DFT results

When Y₂GeBr₂ (space group No. 166) is calculated with PET-OMat-S+D3(BJ) (machine-learned potential), the bulk modulus is 27 GPa. We ran LDA on Rb2ZrCl2Br4 (space group C2/m) (remark: doubtful: it includes the strain energy of another functional's geometry) and found that its formation energy is -1.99 eV/atom. When Lu₂Sn₂O₇ (space group No. 227) is calculated with PBEsol, the lowest optical phonon at the zone centre (negative if imaginary) is 55.03 cm⁻¹, the mean electronic relative permittivity is 4.499, the long-wavelength refractive index (mean over directions) is 2.121 and the birefringence (extraordinary less ordinary index) is 0.000. We ran r2SCAN on PtZn₂Al (space group No. 194) and found that its lattice constant a is 4.217 Å, its lattice constant c is 8.021 Å, its density is 9.484 g/cm³ and its mean distance to the nearest neighbour is 2.525 Å. When Ba4LiZn (space group P4/mmm) is calculated with PBEsol, the density of states within about 0.2 eV of the Fermi level is 1.158 states/eV per atom, the shear modulus (Hill average) is 9.25 GPa, the Young's modulus (Hill average) is 22.15 GPa, the elastic constant C11 is 28.45 GPa, the elastic constant C12 is 5.78 GPa and the elastic constant C13 is 6.36 GPa. When Al4NP2As (space group Pmm2) is calculated with LDA, the formation energy is -0.64 eV/atom. We ran BEEF-vdW on MoCu₂ (space group No. 139) and found that its bulk modulus is 164 GPa. When Ba3Sr3Te2Se4 (space group C2) is calculated with LAK, the hole mass (harmonic mean over directions) is 0.503 m_e. When fluorite-type SrCl₂ (space group No. 225) (uniaxially strained by -0.8% along [110]) is calculated with HSE06+D3, the density is 3.115 g/cm³, the mean distance to the nearest neighbour is 3.008 Å, the shortest distance from Cl to its first shell of neighbours is 3.008 Å, the longest distance from Cl to its first shell of neighbours is 3.025 Å and the mean transverse strain is 0.293 %. When unstrained SrCl2 (cubic, Fm-3m) is measured, the density is 3.05 g/cm³. When MgLaScIn (space group No. 44) is calculated with HSE06, the density of states within about 0.4 eV of the Fermi level is 0.565 states/eV per atom. We ran MS0 on Zr₆Al₂GaC₃ (space group No. 12) (-1% equibiaxial strain in (001)) and found that its density of states within about 0.4 eV of the Fermi level is 0.355 states/eV per atom. When MgZrIrCo (space group No. 216) (+3% biaxial (110) strain at constant perpendicular cell length) is calculated with PBEsol, the density of states within about 0.2 eV of the Fermi level is 0.387 states/eV per atom, the mean Fermi velocity is 3.188 10⁵ m/s, the energy relative to the unstrained cell is 30.69 meV/atom and the mean in-plane stress, positive in tension is 9.949 GPa. We ran PBEsol on Na₂SrI₄ (space group No. 12) and found that its volume is 39.2 Å³/atom. We ran HSE03 on RhCuAl₂ (space group No. 123) and found that its transverse speed of sound in a polycrystal is 2.999 km/s and its elastic Debye temperature is 423.9 K. We ran PBEsol on ZnAlPS (space group No. 160) and found that its elastic Debye temperature is 432.7 K. When ordered ScAl₀.₅Ga₀.₅ (space group No. 225) is calculated with r2SCAN, the density of states within about 0.2 eV of the Fermi level is 0.375 states/eV per atom and the mean Fermi velocity is 3.286 10⁵ m/s. We ran HSE06 on wolframite-type NiWO₄ (+3% biaxial (100) strain at constant perpendicular cell length) (remark: not the ground state) and found that its lowest optical phonon at the zone centre (negative if imaginary) is 76.50 cm⁻¹. When CaMgC4 (space group Cmmm) is calculated with SCAN, the electron effective mass is 0.47 m_e. We ran r2SCAN on La₂Pt₂Al (space group No. 71) (in the unit cell of La₂Ni₂Al) (remark: without LO-TO splitting) and found that its highest zone-center phonon is 332 cm-1. We ran GW (G0W0 from r2SCAN) on HgAlSbTe (space group No. 160) and found that its calculated smallest direct gap is 0.973 eV. When ScTiIn (space group No. 63) is calculated with HSE06, the magnetic moment is 0.70 μB/atom. When α-Ga₂O₃ (-3.6% equibiaxial strain in (10-10)) is calculated with HISS, the calculated smallest direct gap is 6.280 eV. Experiment gives unstrained Ga2O3 (α (corundum), R-3c) a smallest direct gap of 5.3 eV. We ran SCAN on LuY2Cu (space group P4/mmm) (on the lattice of LaY2Cu) and found that its density of states within about 0.2 eV of the Fermi level is 1.511 states/eV per atom and its mean Fermi velocity is 2.324 10⁵ m/s. We ran GAM on Ra2YMoO6 (space group Fm-3m) (-1.5% biaxial strain in the (001) plane) and found that its volume is 15.5 Å³/atom. We ran DD-r2SCANH on Cu₂GaAlSe₄ (space group No. 82) (under +5.4% shear between [110] and [001]) and found that its calculated smallest direct gap is 1.729 eV. We ran PBEsol on Ba₃Pb₂SnS₆ (space group No. 5) and found that its electron effective mass is 0.39 m_e. When TaNO (space group C2/m) (-4.5% uniaxial strain along [001]) is calculated with PBEsol, the energy relative to the unstrained cell is 23.57 meV/atom and the uniaxial stress, positive in tension is -11.83 GPa. When In₂Al₃P₄As (space group No. 160) is calculated with GFN1-xTB (tight binding), the volume is 23.4 Å³/atom. We ran LDA on CrRu₂Ga (space group No. 225) and found that its magnetic moment is 0.27 μB/atom. We ran PET-MAD-S 1.6 (machine-learned potential) on K₂GeSeTe (space group No. 11) and found that its highest zone-centre vibration of the computed cell is 259.1 cm⁻¹. We ran r2SCAN+SOC on ZnTlAlSeTe₃ (space group No. 1) and found that its electron effective mass is 0.36 m_e. When In3BP3As (space group Cm) is calculated with MACE-MPA-0 (machine-learned potential), the volume is 23.0 Å³/atom.